Calculated properties

reaction 3/2 ScCp2Cl(g) + 11/2 SiH2I2(g) → ScSi(s) + 1/2 ScCl3(g) + 2 SiHI3(g) + 5/2 SiI2(g) + 15/2 C2H2(g) + 9/2 H2(g) by RPBE//rev-vdW-DF2 (remark: this method missed its lab check, putting depositions too far uphill) -> electronic reaction energy 19.54 eV, reaction free energy with each gas at 1 bar (200 °C) 11.35 eV, reaction free energy with each gas at 1 bar (300 °C) 9.84 eV, reaction free energy with each gas at 1 bar (400 °C) 8.32 eV
reaction Co(tmeda)Cl2(g) + chd(g) → Co(s) + tmeda(g) + C6H6(g) + 2 HCl(g), chd: 1,3-cyclohexadiene, tmeda: tetramethylethylenediamine by optB88-vdW//rev-vdW-DF2 (remark: this method missed its lab check, putting depositions too far uphill) -> electronic reaction energy 0.66 eV, reaction free energy with each gas at 1 bar (200 °C) -0.86 eV, reaction free energy with each gas at 1 bar (300 °C) -1.11 eV, reaction free energy with each gas at 1 bar (400 °C) -1.37 eV